Calculated properties

| formula | symmetry | case | theory | remark | result |
|---|---|---|---|---|---|
| dibarium trisilicate (Ba2Si3O8) | P21, #4 | -0.75% (001) biaxial strain | r2SCAN+D3(BJ)-ATM | - | min. optical phonon freq. at Γ (imag. as negative) 56.75 1/cm |
| Ta2Sn3SSe9 | P3m1, #156 | - | r2SCAN+rVV10 | - | ΔE_f -0.6 eV per atom |
| InSiO3 | P-31m, #162 | - | evGW0@r2SCAN | - | calculated VBM–CBM gap 4.3 eV |
| Fe2Ni9Pb | P4/mmm, #123 | at the lattice parameters of Fe2Ni9Ge | WC | - | average DOS within approximately ±0.4 eV of the Fermi level 0.797 states/eV per atom; degree of spin polarisation around E_F -40.72 %; largest local magnetic moment (spin contribution) 2.798 μB |
| MgMo5Se8 | F-43m, #216 | - | MACE-MPA-0 (machine-learned potential) | - | bulk elastic modulus 103 GPa |
| Pb2MgSTeSe | Cm | - | PBEsol | without LO-TO splitting | ω_max(Γ) 242 1/cm |
| In2BiSe | Imma, #74 | - | r²SCAN | - | bulk elastic modulus 51 GPa |
| manganese aluminum (MnAl) | Pm-3m, #221 | noncollinear tetrahedral spin configuration | LDA | - | calculated VBM–CBM gap 0.0 eV |
| PtAl4Sn | P4/mmm | - | PBEsol | - | volume per atom 20 A^3/atom |
| Rh2In3 | P-3m1, #164 | - | r²SCAN | - | average DOS within approximately ±0.2 eV of the Fermi level 0.616 states/eV per atom |
| Ba4AsO6 | R-3c, #167 | - | HSE12s+SOC | - | volume per atom 18 A^3/atom |
| NaNCO | Cmcm, #63 | at the lattice parameters of AgNCO | r2SCAN+rVV10 | - | G_VRH 14.90 GPa; modulus of elasticity (Hill average) 37.56 GPa; Poisson's ratio (Voigt–Reuss–Hill average) 0.260 |